DFT results

r2SCAN+rVV10 run on Te-I, substitutional H dopant (HTe) finished: shortest H–Te bond length, q = +1 = 1.73 Å, H displacement from the ideal lattice site, charge state +1 = 1.24 Å, shortest H–Te bond length, q = -1 = 1.70 Å, H displacement from the ideal lattice site, charge state -1 = 1.21 Å